First-principles data

Crystal & Symmetry & Functional & Calculated minimum direct band gap [eV] & Voigt–Reuss–Hill shear modulus [GPa] & Hill-averaged Young's modulus [GPa] & C$_{11}$ [GPa] & C$_{12}$ [GPa] & C$_{13}$ [GPa] \\
\hline
Sc2Al2GaN5 & R-3m & PBEsol0 & 4.159 & 162.3 & 401.4 & 518.5 & 145.2 & 100.8 \\